DFT results

When VTe3 (Cmcm) (at 1 GPa) is calculated with r2SCAN+D3(BJ), the average volume per atom is 24.0 Å3/atom. When Y2CBrCl (P1, No. 1) is calculated with HSE06+D3, the average volume per atom is 23.1 Å3/atom.